Calculations on the Nb-Cu-Zn compound NbCu₃Zn₂ (space group P4/mmm, no. 123) with r²SCAN yield a dip position in the reflection spectrum of 560 nm and a reflectivity at the dip wavelength of 38 %.
With r²SCAN, we obtain for the Ba-Pd-Zn compound BaPdZn (space group P2₁3, no. 198) a dip position in the reflection spectrum of 400 nm and a reflectivity at the dip wavelength of 41 %.
Calculations on the strontium zinc silicide Sr₂ZnSi₃ (space group Fmmm, no. 69) with r²SCAN yield a dip position in the reflection spectrum of 620 nm and a reflectivity at the dip wavelength of 27 %.
With r²SCAN, we obtain for the Hf-Pt-Au compound HfPtAu (space group P4/mmm, no. 123) a dip position in the reflection spectrum of 680 nm and a reflectivity at the dip wavelength of 35 %.